{"formula": "YVO2(SeO3)2", "sg": "#39", "xc": "r2SCAN with spin–orbit coupling", "undoped Seebeck coefficient (a, 900 K) [μV/K]": 380, "undoped Seebeck coefficient (b, 900 K) [μV/K]": -318, "undoped Seebeck coefficient (c, 900 K) [μV/K]": 921}
{"formula": "Na8TiAs4", "sg": "#227", "xc": "DFT (r2SCAN)", "highest phonon frequency [cm-1]": 319, "highest longitudinal phonon frequency at gamma [cm-1]": 319, "mean phonon frequency [cm-1]": 151, "Debye temperature of the mean phonon frequency [K]": 289, "widest phonon gap [cm-1]": 69, "zero point energy [meV/atom]": 28.0}